First-principles data

Compound, System, Functional, Remark, Coulomb screening factor for atoms 1.1 Å apart, Coulomb screening factor for atoms 1.2 Å apart, Coulomb screening factor for atoms 1.3 Å apart, Coulomb screening factor for atoms 1.4 Å apart, Coulomb screening factor for atoms 1.5 Å apart, Coulomb screening factor for atoms 1.6 Å apart
an isolated pair of neutral K and Fe atoms, "lowest electronic state found, the interaction energy over the bare nuclei's repulsion", scalar-relativistic r²SCAN, not checked against measurements, 0.00657, 0.00461, 0.00320, 0.00222, 0.00155, 0.00113